formula; space group; functional; shear modulus G [GPa]; Young modulus [GPa]
ReTi2B3; Pnma; r2SCAN; 220; 522
HgNi6O7; P-3m1; r2SCAN+U; 38; 106
Cu2BaS2; I41/amd; r2SCAN; 12; 34
InCuHf; F-43m; PBEsol; 66; 167
TaAg2SbO6; Imma; r2SCAN; 73; 187
Al2MgSiN4; Pmn21; r2SCAN; 123; 306
Mn3F8; P-1; r2SCAN+U; 24; 60
TaTiO4; I41md; r2SCAN+U; 102; 266
IrLaS3; Pnma; r2SCAN+rVV10; 50; 130
Fe2CoBa2O7; P-421m; r2SCAN+U; 32; 84
CrV2H6; Immm; PBEsol; 96; 243
Ti4FeCoPd3Sn4; P42mc; r2SCAN; 57; 149
AgZr2B3; P-3m1; r2SCAN; 111.6; 273
HgAuCaNaAs2; P21/m; r2SCAN; 21; 53
Al6Ni2O11; P1; r2SCAN+U; 119.6; 303
AlFeBaLi2As3; Pmmn; r2SCAN; 35; 85